Computed values

compound & system & theory & remark & mean polar off-centring of niobium along the a axis [Å] & site-averaged Nb polar displacement δ_b [Å] & average polar displacement of Nb along c [Å] \\
\hline
perovskite-structured KNbO₃ & (001) thin film at a biaxial misfit strain of +1%, Amm2 symmetry, a ≤ b in pseudocubic notation & DFT (LDA) & not checked against measurements & 0.116 & 0.116 & 0.000 \\